DFT results

According to r²SCAN molecular dynamics, the recoil ejection of Mg from the surface of initially bare MgO(100), then modified (O replaced by 2 F: 5.7 per nm²) (kick along the outward normal to the Mg atom, which has 3 Mg-O and 2 Mg-F bonds to the surface and lies 2.27 Å below the highest atom, 1.41 nm² cell at 0 K, one trajectory after a recoil of 13.92 eV) has a rise of the Mg (at 51.69 fs) of 3.55 Å, a rise of the Mg (at 65.86 fs) of 4.07 Å, a rise of the Mg (at 82.29 fs) of 4.58 Å, a rise of the Mg (at 100 fs) of 5.08 Å and a rise of the Mg (at 118 fs) of 5.56 Å.